First-principles data

Hg_Al (7-fold site) in Sr3Au2Al7 (space group C2/m) (1 out of 21) was studied in SG4 (remark: doubtful: it includes the strain energy of another functional's geometry), where its ΔE_sub equals 0.01 eV.
Within r2SCAN+D3(BJ)-ATM, Sb_Ti in Li2Ag2TiS4 (space group I-42m) (1 out of 4) is found to have a ΔE_sub of 5.87 eV.
Cd substituting for Zn in Nb4ZnSnC2 (space group P-6m2) (1 in 4) was studied in DFT (PBEsol), where its ΔE_sub equals 0.18 eV.
Ag_Cu in ScCu4In (space group F-43m) (1 out of 16) was studied in r2SCAN meta-GGA, where its ΔE_sub equals 0.49 eV.
Si_Ga in La3Co7Ga2 (space group C2/m) (1 out of 6) was studied in r2SCAN meta-GGA (remark: doubtful), where its ΔE_sub equals -0.43 eV.
Within HSE06 hybrid DFT, Hf_Zr in MgZrRhIn (space group F-43m) (1 out of 16) is found to have a ΔE_sub of 0.28 eV.
Si_N (site 3 of 6) in ScAlN2 (space group Pm) (1 out of 12) was studied in AM05 (remark: doubtful: it includes the strain energy of another functional's geometry), where its ΔE_sub equals 8.01 eV.
Cd_In in Pd8In2Bi (space group Cmmm) (1 out of 6) was studied in rev-vdW-DF2 (remark: doubtful: it includes the strain energy of another functional's geometry), where its ΔE_sub equals 0.73 eV.
Within MACE-MPA-0 (machine-learned potential), Cu substituting for Zn (site 3 of 4) in Zn4S3Se (space group R3m) (1 in 16) is found to have a ΔE_sub of 1.27 eV.
Lu_Y in YSnSe2O (space group Cmme) (1 out of 6) was studied in r2SCAN+D3(BJ) (remark: doubtful: it includes the strain energy of another functional's geometry), where its ΔE_sub equals 0.32 eV.
Within optB86b-vdW, Ni substituting for Cu in Rh3CuAl4 (space group Pmmm) (1 in 4) (remark: doubtful: it includes the strain energy of another functional's geometry) is found to have a ΔE_sub of -0.75 eV.
Ba_Sr in SrPt3P (space group C2/m) (1 out of 6) was studied in SevenNet-0 (machine-learned potential), where its ΔE_sub equals 0.25 eV.